{"formula": "NaSnN", "sg": "P63mc", "xc": "r2SCAN+rVV10", "bulk modulus B0 [GPa]": 62}
{"formula": "Mg2CoIrAs2", "sg": "No. 72", "xc": "r2SCAN", "shortest Co–As distance [Å]": 2.40, "shortest Ir–As distance [Å]": 2.57, "shortest Mg–As distance [Å]": 2.69}
{"formula": "PbMnOsO6", "sg": "No. 163", "xc": "HSE06", "calculated minimum direct energy gap [eV]": 0.42}
{"formula": "Tl4VCl7", "sg": "No. 12", "xc": "r2SCAN+U+rVV10", "hole mass along an axis tilted 33° from [101] [mₑ]": 1.1, "m*h,b [mₑ]": 2.0, "hole mass along an axis tilted 19° from [10−1] [mₑ]": 2.2}